Pt3Si [C2/m] / the RPA on the bulk modulus (on r²SCAN's orbitals) / RPA bulk modulus: 233 GPa